Simulation summary

compound, case, method, remark, segregation energy from a substitutional site in bulk RuAl (negative if bound) (most stable site) [eV]
Al substituting for Ru at the Σ3 (111)[1-10] symmetric tilt grain boundary in RuAl with the CsCl structure, Γ = 1/0.62 nm⁻² (antisite atoms), PBEsol, not checked against measurements, -0.51